formula; space group; case; theory; remark; result; lab value
TaNbN2; P-6m2; (11-20) surface, 5.8 Å film; LDA; -; "average nearest-neighbour interatomic distance 2.086 angstrom; slab thickness between the outermost nuclei 4.184 angstrom; separation of the closest pair of atoms 2.021 angstrom"; -
(1 1 1)-oriented L12 Cu3Au surface; Pm-3m, #221; t_film = 11.0 Å; WC; doubtful; near-Fermi-level density of states (DOS, window half-width ≈ 0.2 eV) 0.389 states/eV per atom; -
PbS; -; (001) film, about 15 Å thick, with Cd for the outermost Pb; HSE06; -; calculated lowest direct band-gap energy E_dir 1.214 eV; -
(11-20)-oriented layered LCO surface; -; t_film = 4.3 Å; LDA; -; E_vac − E_F 4.28 eV; LiCoO2 (R-3m): work function = 4.36 eV (p-type)
CdI2-type MgI2; P-3m1; sheet, 3 layers; PBE+D3(BJ); -; ionisation energy 6.33 eV; -
(1 0 0)-oriented TiVO4 surface; P-421m, #113; t_film = 9.1 Å; r2SCAN; -; ionisation energy 5.83 eV; -
2H-niobium disulfide; -; two-dimensional structure, 3 ML; PBE+D3(BJ); -; near-Fermi-level density of states (DOS, window half-width ≈ 0.2 eV) 0.849 states/eV per atom; -
(11-20)-oriented PbCdSSe surface; R3m, #160; t_film = 4.2 Å; HSE06; -; calculated energy gap 2.51 eV; -
Ga3Al5Sb8; Cm, #8; -; PET-OMat-S+D3(BJ) (machine-learned potential); -; V/N 29.0 Å³/atom; -
(1 0 0)-oriented o-hafnia surface; Pca21, #29; t_film = 10.5 Å; HSE06@PBE; -; electron affinity χ 2.38 eV; HfO2 (phase not stated): electron affinity = 2.7 eV
(11-20)-oriented InAlPBi surface; R3m, #160; t_film = 8.6 Å; PBEsol; -; electron affinity χ 3.92 eV; -
CaCd3Si; P4/nmm, #129; -; PBEsol; -; calculated energy gap 0.00 eV; -
SrTiO3; R3m; -; PBEsol; -; calculated energy gap 2.06 eV; SrTiO3 (perovskite): band gap = 3.2 eV (approximate value)
W2SSe3; P3m1, #156; V_{Se}^0 center (site 2 of 3), supercell of 24 atoms; PBE+D3(BJ); -; "average outward displacement of the defect's nearest neighbors -0.065 angstrom; largest atomic shift in the host crystal 0.079 angstrom"; -
(0 1 0)-oriented In3Ga2As5 surface; Cm, #8; t_film = 6.4 Å; PBE; -; calculated lowest direct band-gap energy E_dir 0.754 eV; -
CoAl2O4; Fd-3m; Mn substituting for Co, 1 in 4; mBJ; -; "total magnetization of the cell 2 Bohr magnetons; maximum spin magnetic moment on a single atom 4.462 Bohr magnetons"; -